Simulation summary

Formula, System, Theory, Remark, Oxygen–zinc bond length [Å], Length of the O-Ti bond to the adsorbed species [Å]
"(0001) face of wurtzite-structure ZnO after hydroxylation, carrying 5.6 OH bridges per nm²", "surface O atom (bonded to Zn, and to Ti of the adsorbate; 0.6 Å above the adsorbate-free surface's top heavy atom) beside the adsorbed product of the step O-H* + Ti(OiPr)4 → O-Ti(OiPr)3* + iPrOH, surface coverage 0.92 nm⁻²", r²SCAN+rVV10, the slab has an unscreened polarization field; the product may have lower forms, 1.92, 1.72